DFT results

crystal & space group & theory & average volume per atom [Å3/atom] \\
\hline
tetragonal Fe$_{4}$Co$_{3}$Ni intermetallic & P4/mmm & MACE-MPA-0 (machine-learned potential) & 12 \\
orthorhombic NaLaZr$_{2}$O$_{6}$ (sodium lanthanum zirconium oxide) & Cmmm & revPBE & 14 \\